Simulation summary

DFT (r2SCAN) predicts that Cu1 Ni7 Rh2 in P-1, no. 2 has a nearest neighbours (Ni–Ni) of 2.49 Å, a nearest neighbours (Ni–Rh) of 2.50 Å and a nearest neighbours (Ni–Cu) of 2.51 Å. r2SCAN+rVV10 gives tin(II) selenide in Cmcm, no. 63 a nearest neighbours (Sn–Se) of 2.71 Å. DFT (r2SCAN) gives K1 Nb3 O12 Se2 in Pbcm, no. 57 a nearest neighbours (Se–O) of 1.71 Å, a nearest neighbours (Nb–O) of 1.79 Å and a nearest neighbours (K–O) of 2.90 Å. DFT (r2SCAN) predicts that NaLi3BaB6O12 in R-3 has a nearest neighbours (B–O) of 1.34 Å, a nearest neighbours (Li–O) of 1.88 Å, a nearest neighbours (Na–O) of 2.29 Å and a nearest neighbours (Ba–O) of 2.76 Å. DFT (r2SCAN) predicts that Ca3 Cu6 O32 P8 in P1, no. 1 has a nearest neighbours (P–O) of 1.48 Å, a nearest neighbours (Cu–O) of 1.79 Å and a nearest neighbours (Ca–O) of 2.22 Å. r2SCAN+U gives cordylite-(Ce) NaBaCe2(CO3)4F a nearest neighbours (C–O) of 1.28 Å, a nearest neighbours (Ce–F) of 2.37 Å, a nearest neighbours (Na–O) of 2.37 Å and a nearest neighbours (Ba–O) of 2.96 Å. r2SCAN+rVV10 gives Cl8 Np1 Rb2 in P-1, no. 2 a nearest neighbours (Cl–Cl) of 2.04 Å, a nearest neighbours (Np–Cl) of 2.58 Å and a nearest neighbours (Rb–Cl) of 3.30 Å. r2SCAN+rVV10 gives Ho1 N1 O4 in Pcca, no. 54 a nearest neighbours (N–O) of 1.19 Å and a nearest neighbours (Ho–O) of 2.18 Å.